Calculated properties

cotunnite hafnium oxide, uniaxial strain ε = +2% along [010] by DSH => strong-absorption edge at α = 10 × 10⁴ cm⁻¹ 7.154 eV, reflectance at 589 nm 13.61 %, n(589 nm) 2.169, optical constant k at λ = 589 nm 0.000, n(193 nm) 2.629, optical constant k at λ = 193 nm 0.008; vs observed: unstrained HfO2 (phase not stated): refractive index = 2.122 (at 589 nm)